Cu₂HgSe₂SnTe₂ [C2, #5] by r2SCAN+rVV10 → electrons per atom (filled shells, Sn 5p) 2.1, electrons per atom (filled shells, Te 5s) 1.8, band centre from the Fermi level (filled shells, Te 5s) -11.84 eV, electrons per atom (filled shells, Te 5p) 4.6, band centre from the Fermi level (filled shells, Te 5p) -3.25 eV, electrons per atom (filled shells, Se 4p) 4.7
Cl₈InNaPb₂ [P2/m, #10] by r2SCAN+rVV10 → distance to the next valence band 0.29 eV